crystal  case  functional  remark  log10 of the per-bond transition state theory rate in s⁻¹ at 80 °C in 1 M etchant
Si–O bond cleavage by aqueous F⁻ in the low-k organosilicate cluster model Si(CH3)(OH)2-OSiH3  2 further explicit waters, etchant at 1 mol/L, associative path  LC-ωPBE-D3(BJ)/SMD//B3LYP-D4  this method missed its lab check; the change with temperature is unreliable  2.8
Ti–N bond breaking by OH⁻(aq) in the TiF3-NH2 cluster model of an oxidized Ti nitride surface  3 further explicit waters, etchant at 1 mol/L, hydrolysis  LC-ωPBE-D3(BJ)/SMD//B3LYP-D4  this method missed its lab check; the change with temperature is unreliable; the metal has fewer neighbors than in many solids, so may react far more easily than its film; the metal may hold too few waters; ωB97M-V's barriers on metals are below measured ones  8.1